The etch step (*Si)2(*SiF)SiF + NH3(g) → (*Si)2(*SiF)Si(NH2) + HF(g) (NH3 replacing F) on (2×1) Si(100) with one fluorine atom chemisorbed on each atom of the surface dimers (1.18 nm² surface cell) was studied in HSE06-D3(BJ)//r2SCAN+rVV10 (remark: its k-points omit Γ, so the gap may be too wide), where its calculated initial thin-slab band gap including surface states equals 1.88 eV, its slab HOMO energy vs. vacuum before the reaction step equals -7.12 eV, its slab LUMO energy vs. vacuum before the reaction step equals -5.24 eV, its calculated E_g (thin slab with surface states, after the step, any gaseous product desorbed) equals 1.89 eV, its E_HOMO of the reacted slab (E_vac = 0, any gas product removed) equals -6.58 eV and its lowest unoccupied energy level of the slab relative to vacuum after the reaction step and removal of any gaseous product equals -4.69 eV.
Within HSE06-D3(BJ)//r2SCAN+rVV10, the etch step (*O)3SiF + HF(g) → (*O)2SiF2 + *OH (HF breaking the Si-O back bond) on amorphous SiO2 surface with 1.4 free OH/nm² (Si site with initial bond lengths Si-F 1.58 Å and Si-O 1.62, 1.64, 1.66 Å, breaking the 1.66 Å bond, 1.45 nm² cell) (remark: one patch of a glass that a learned potential made; one site of one small amorphous model; the surface is metastable, as it has a lower form) is found to have a calculated initial thin-slab band gap including surface states of 6.88 eV, a slab HOMO energy vs. vacuum before the reaction step of -8.99 eV, a slab LUMO energy vs. vacuum before the reaction step of -2.11 eV, a calculated thin-slab band gap including surface states at the transition state of 6.90 eV and a calculated band gap of the thin slab with adsorbed products, including surface states of 7.12 eV.
Within HSE06-D3(BJ)//r2SCAN+rVV10, the etch step (*N)2SiF2 + HCl(g) → (*N)SiClF2 + *NH (HCl breaking the Si-N back bond; once the site has reacted with 1 HF) on amorphous Si3N4 with 4.3 F and 4.3 NH per nm² (at the Si that starts bonded to F at 1.58, F at 1.58, N at 1.72 and N at 1.74 Å, whose 1.72 Å bond breaks, 1.16 nm² cell) (remark: one patch of a glass that a learned potential made; one site of one small amorphous model; the surface is metastable, as it has a lower form) is found to have a calculated initial thin-slab band gap including surface states of 5.04 eV, a slab HOMO energy vs. vacuum before the reaction step of -6.97 eV and a slab LUMO energy vs. vacuum before the reaction step of -1.93 eV.